Computed values

Within r2SCAN+rVV10, Si_In-substituted γ-InSe (R3m) at an Si fraction of 3.12% on the In site, 5.3×10²⁰ cm⁻³ (bulk layered crystal, periodic array of neutral dopants, site beside 3 Se and 1 In (in its layer's upper half, along z), at the undoped r2SCAN+rVV10 lattice, site symmetry 3m) (remark: not checked against measurements; another form is close in energy, and other methods may prefer it) is found to have a mean nearest-neighbour distance of silicon of 2.422 Å, a min. NN distance of Si of 2.343 Å, a maximum nearest-neighbour distance of Si of 2.660 Å, a deviation of the silicon position from the ideal site of 0.04 Å and an avg. NN bond length of the replaced host atom (undoped) of 2.680 Å.
Si_P-doped InAlP2 (P-4m2) at 6.25% site fraction, 1.4×10²¹ Si/cm³ (ordered alloy, periodic array of neutral dopants, at the undoped r2SCAN lattice, site symmetry mm2) was studied in r2SCAN (remark: not checked against measurements), where its mean nearest-neighbour distance of silicon equals 2.490 Å, its min. NN distance of Si equals 2.423 Å, its maximum nearest-neighbour distance of Si equals 2.558 Å, its deviation of the silicon position from the ideal site equals 0.06 Å and its avg. NN bond length of the replaced host atom (undoped) equals 2.463 Å.